DFT results

Formula  Space group  Case  Theory  Mössbauer quadrupole splitting of gold [mm/s]
cubic Au2 N1 O1 Sc6  Fm-3m  197Au nuclear gamma resonance (NGR) spectrum  r²SCAN  0.00
cubic Au1 Cl6 Fr2 Tl1  Fm-3m  197Au nuclear gamma resonance (NGR) spectrum  r²SCAN+rVV10  0.00
cubic Au1 Mg1 Sb1  F-43m  197Au nuclear gamma resonance (NGR) spectrum  r²SCAN  0.00
cubic Ag1 Au1 Cu1 Mg1  F-43m  197Au nuclear gamma resonance (NGR) spectrum  r²SCAN  0.00
B2 LuAu  -  197Au nuclear gamma resonance (NGR) spectrum  r²SCAN  0.00
MgHfCuAu  F-43m  197Au Mössbauer spectrum  r²SCAN  0.00
cubic Au1 Ba2 Sr6  Fm-3m  197Au nuclear gamma resonance (NGR) spectrum  r²SCAN  0.00
Cs2AgAuCl6  Fm-3m  197Au Mössbauer spectrum  r²SCAN+rVV10  0.00
cubic Au1 Mg1 Zn4  F-43m  197Au nuclear gamma resonance (NGR) spectrum  r²SCAN  0.00
YbAu2In  Fm-3m  197Au Mössbauer spectrum  r²SCAN  0.00
cubic Au1 In1 Pd1 Zn1  F-43m  197Au nuclear gamma resonance (NGR) spectrum  r²SCAN  0.00
cubic Al1 Au1 Cu1 Zn1  F-43m  197Au nuclear gamma resonance (NGR) spectrum  r²SCAN  0.00